orthorhombic AgCu5Sn2 (Pmm2), (001) in-plane biaxial strain of -1.6%
functional: DFT (LDA)
density of states within about 0.2 eV of the Fermi level: 0.271 states/eV per atom